Compound & Space group & Case & Functional & Remark & Surface energy γ [J/m²] \\
\hline
SrZnCl$_{4}$ & I4$_{1}$/a, no. 88 & (001) surface plane, 10.7 Å thin film & r2SCAN & - & 0.25 \\
Pd8InSn2 & Immm & (001) surface, 12.1 Å film & PET-OMat-S (machine-learned potential) & - & 1.24 \\
alpha-cristobalite BeF$_{2}$ & P4$_{1}$2$_{1}$2, no. 92 & (001) surface plane, 8.3 Å thin film & HSE06 & - & 0.72 \\
Tl$_{4}$ZrTe$_{4}$ & C2/m, no. 12 & (110) surface plane, 4.0 Å thin film & LDA & doubtful: it includes the strain energy of another functional's geometry & 0.45 \\
CuInSn & R-3m, no. 166 & (11-20) surface plane, 6.7 Å thin film & PBEsol & - & 0.74 \\
Sc$_{4}$PtAu$_{2}$Zn & R-3m, no. 166 & (11-20) surface plane, 11.7 Å thin film & r²SCAN+SOC & doubtful: it includes the strain energy of another functional's geometry & 1.28 \\
BaSrSbI & R3m, no. 160 & (11-20) surface plane, 7.3 Å thin film & r2SCAN & - & 0.57 \\
CsInBr2 & C2/c & (001) surface, 6.7 Å film & r2SCAN & doubtful: it includes the strain energy of another functional's geometry & 0.06 \\
Hf$_{6}$SnC & R-3, no. 148 & (11-20) surface plane, 12.7 Å thin film & r2SCAN & - & 2.08 \\
HfVGe & P4/nmm & (100) surface, 7.3 Å film & vdW-DF3-opt1 & doubtful: it includes the strain energy of another functional's geometry & 2.66 \\
In$_{2}$GeSTe$_{2}$ & P3m1, no. 156 & (11-20) surface plane, 8.3 Å thin film & PBEsol & - & 0.23 \\
WCo$_{3}$ & I4/mmm, no. 139 & (100) surface plane, 5.3 Å thin film & r2SCAN & doubtful & 3.04 \\
WTiSiC$_{3}$ & P3m1, no. 156 & (11-20) surface plane, 6.3 Å thin film & PBEsol & - & 2.12 \\
AlVO$_{4}$ & C2/m, no. 12 & (001) surface plane, 6.0 Å thin film & BEEF-vdW & doubtful: it includes the strain energy of another functional's geometry & 0.34 \\
AgSnMnTe$_{3}$ & P2$_{1}$/m, no. 11 & (001) surface plane, 9.3 Å thin film & HISS & doubtful: it includes the strain energy of another functional's geometry & 0.00 \\
ordered ZnSe$_{0.5}$Te$_{0.5}$ & I-42d, no. 122 & (110) surface plane, 10.4 Å thin film & r²SCAN+rVV10 & - & 0.49 \\